Computed values

- Ti2W in I4/mmm, +3% biaxial strain in the (001) plane, other dimensions held: DFT (r2SCAN) lowest optical-branch frequency at the BZ center (negative for an imaginary mode) 142.4 cm-1
- Cd3S2Se4Zn3 in Cm, #8: DFT (r2SCAN) lowest optical-branch frequency at the BZ center (negative for an imaginary mode) 40.38 cm-1, orientationally averaged electronic relative permittivity εr,∞ 6.049, polarization-averaged long-wavelength refractive index 2.459
- Ag2CuSbTe4 in I-42m, -1% uniaxial strain along [100]: DFT (r2SCAN) lowest optical-branch frequency at the BZ center (negative for an imaginary mode) 36.56 cm-1
- Cs2F4O2Os in C2/m, #12: r2SCAN+D3(BJ)-ATM lowest optical-branch frequency at the BZ center (negative for an imaginary mode) 59.45 cm-1, orientationally averaged electronic relative permittivity εr,∞ 2.645, polarization-averaged long-wavelength refractive index 1.626
- Cs2F6Ti in P-3m1, #164: DFT (r2SCAN) lowest optical-branch frequency at the BZ center (negative for an imaginary mode) 58.50 cm-1, direction-averaged lattice contribution to the thermal conductivity at 300 K 0.978 W/m-K, κL perpendicular to c at 300 K 1.080 W/m-K, c-axis phonon thermal conductivity κph at T = 300 K 0.772 W/m-K, isotopically pure lattice thermal conductivity κ_pure at 300 K, averaged over x, y and z 0.979 W/m-K
- Al6Sr2Zn in C2/m, #12: PET-MAD-S 1.6 (machine-learned potential) lowest optical-branch frequency at the BZ center (negative for an imaginary mode) 67.89 cm-1
- La3Sb4Sc4Y in I4mm, #107: PET-MAD-S 1.6 (machine-learned potential) lowest optical-branch frequency at the BZ center (negative for an imaginary mode) 69.82 cm-1
- AgCuGa2Se4 in I-4, at 4 GPa: DFT (r2SCAN) lowest optical-branch frequency at the BZ center (negative for an imaginary mode) 33.80 cm-1